ZnMe2 adsorbed on Ru(0001), with a quarter layer of O in hcp hollows (2×2), coverage 0.99 per nm², intact / r2SCAN+rVV10 (remark: not checked against measurements; at best metastable, as a reacted form is lower in r2SCAN+rVV10) / adsorption energy E$_{ads}$ (negative = exothermic): -1.00 eV
phenol adsorbed on bare Si(100), with buckled dimers (p(2×2)), not dissociated, surface concentration 0.85E14 cm-2 / HSE06-D3//r2SCAN+rVV10 (remark: the same calculation in r2SCAN+rVV10 missed its lab check) / adsorption energy E$_{ads}$ (negative = exothermic): -1.84 eV
CH$_3$ coadsorbed with a pre-existing Cp adlayer (2.4 per nm²) on Al/Ni-terminated NiAl(110), lateral cell area: 1.64 nm² / r2SCAN+rVV10//rev-vdW-DF2 (remark: the same calculation in rev-vdW-DF2 missed its lab check on clean surfaces; the search may have missed a lower arrangement of the layer) / E$_{ads}$ (negative if bound): -1.52 eV
Ir(CH$_2$CHCH$_2$)$_3$ adsorbed on the Al/Ir termination of IrAl(110) / r2SCAN+rVV10//rev-vdW-DF2 (remark: the same calculation in rev-vdW-DF2 missed its lab check) / E$_{ads}$ (negative if bound): -0.98 eV / ΔE$_f$ (vs. Ir(s), CH$_4$(g), H$_2$(g)): 10.85 eV
NH3 adsorbed on amorphous SiO2 with 4.1 F per nm², coverage 0.69 per nm², intact / RPA@PBEsol//r2SCAN+rVV10 (remark: not checked against measurements; one small patch, and a learned potential made the glass; the surface is metastable, as it has a lower form) / adsorption energy E$_{ads}$ (negative = exothermic): -0.47 eV
tricarbonyl(1,3-cyclohexadiene)ruthenium adsorbed on hydroxylated monoclinic HfO2(-111), with 2.3 terminal OH and 2.3 bridging OH per nm², not dissociated, surface concentration 0.76E14 cm-2 / ωB97M-V//r2SCAN+rVV10 (remark: not checked against measurements) / adsorption energy E$_{ads}$ (negative = exothermic): -1.06 eV
adsorbed WOI$_2$ on Si-terminated tetragonal WSi$_2$(112) / RPBE//rev-vdW-DF2 (remark: the same calculation in rev-vdW-DF2 missed its lab check; the surface itself rearranges; some starts fell apart, so it may be short-lived) / E$_{ads}$ (negative if bound): -3.03 eV / ΔE$_{form}$ (ref. W(s), HI(g), H$_2$O(g), H$_2$(g)): -2.02 eV
acetylacetone (enol) adsorbed on GaN(0001), with NH2 on three in four of the top Ga atoms and NH3 on the rest, coverage 0.95 per nm², intact / r2SCAN+rVV10 (remark: not checked against measurements; the slab has an unscreened polarization field) / adsorption energy E$_{ads}$ (negative = exothermic): -0.64 eV
SO$_2$ on an initially clean (100) surface of TiN, not dissociated, surface concentration 0.86E14 cm-2 / r2SCAN+rVV10 (remark: this method missed its lab check) / adsorption energy E$_{ads}$ (negative = exothermic): -2.99 eV
NH$_3$ adsorbed on hydroxylated tetragonal SrTiO$_3$(001), SrO-terminated, with 3.3 OH bridging two Sr and 3.3 lattice OH per nm², not dissociated, surface concentration 0.83E14 cm-2 / ωB97M-V//r2SCAN+rVV10 (remark: not checked against measurements; the real surface's reconstruction is left out; the surface is metastable, as it has a lower form) / adsorption energy E$_{ads}$ (negative = exothermic): -0.67 eV
Al(CH3CH(CH2)CH3)2(iPr-amd) adsorbed on Al/Co-terminated CoAl(110), iPr-amd: N,N'-diisopropylacetamidinate / optB88-vdW//rev-vdW-DF2 (remark: the same calculation in rev-vdW-DF2 missed its lab check) / E$_{ads}$ (negative if bound): -1.45 eV / ΔE$_{form}$ (ref. Al(s), CH$_4$(g), NH$_3$(g), H$_2$(g)): 8.67 eV
GaEt3 adsorbed on hydroxylated wurtzite ZnO(0001), with 5.6 bridging OH per nm², not dissociated, surface concentration 0.92E14 cm-2 / RPBE-D3//r2SCAN+rVV10 (remark: not checked against measurements; the slab has an unscreened polarization field; at best metastable, as a reacted form is lower in r2SCAN+rVV10; a bond of the surface opens) / adsorption energy E$_{ads}$ (negative = exothermic): -1.80 eV